LAK on r²SCAN geometries run on a-InGaZnO4 obtained at a quenching rate of 270 K ps⁻¹, Zn atom (bonded to 6 O; to 4 O without the defect; 3.46 Å from the defect) at an O vacancy (charge +2; the missing O was bonded to 1 In, 1 Ga and 2 Zn; nearest metals Ga at 2.2 Å, In at 2.4 Å, Zn at 2.7 Å, Zn at 2.9 Å and Ga at 3.3 Å) (remark: such values missed their lab check; a learned potential made the glass) finished: quadrupole coupling C_Q of ⁶⁷Zn = -19.5 MHz